| crystal | space group | case | method | remark | result | lab value |
|---|---|---|---|---|---|---|
| WO2 | P63/mmc | - | r2SCAN+rVV10 | - | formation energy -2.1 eV per atom | WO2 (P21/c): formation enthalpy = -570 kJ/mol (298 K) |
| PbSi | F-43m | - | r2SCAN | - | elastic shear modulus 29 GPa; E 73 GPa | - |
| NaHoF4 | P-1 | - | r2SCAN0 | - | ρ_calc 5.33 g/cm³ | - |
| Bi2SbAs | Fd-3m | - | r2SCAN+rVV10 | - | magnetization M 0.0 μ_B/atom | - |
| orthorhombic InSbSe3 | Pnma | - | HSE06+D3 | - | magnetization M 0.0 μ_B/atom | - |
| triclinic Au2LuTlBr6 | P1 | - | HSEsol | without LO-TO splitting | highest Γ-point phonon frequency 244 cm⁻¹ | - |
| tetragonal ordered Mg0.5Cd0.5In | I4/mmm | - | G0W0@r2SCAN | - | G0W0 electron lifetime at 2 eV 12.1 fs; G0W0 electron inelastic scattering length at 2 eV 18.0 nm; G0W0 electron inelastic scattering length at 5 eV 3.9 nm; hot-hole lifetime at 2 eV (G0W0) 8.5 fs; G0W0 hole inelastic mean free path at 2 eV 11.6 nm | - |
| tetragonal Sn2Bi2O7 | I-42d | - | SCAN | - | atomic volume 14 Å^3/atom | - |
| GeAs2Te4 | C2/m | - | r2SCAN+rVV10 | - | elastic shear modulus 23 GPa; E 55 GPa | - |
| tetragonal CoYN(100) | P4_2/mmc | - | r2SCAN | - | work function φ 2.5 eV | - |
| orthorhombic In2Cs2Sb2I | Immm | - | r2SCAN+rVV10 | - | magnetization M 0.0 μ_B/atom | - |
| tetragonal UCuBa2O6 | I4/m | temperature: 300 | Boltzmann equation in r2SCAN+U | - | mean relative phonon linewidth at 300 K (r2SCAN+U) 3.9 %; relative contribution of phonon coherences to the lattice thermal conductivity at 300 K (BTE, r2SCAN+U) 15.71 % | - |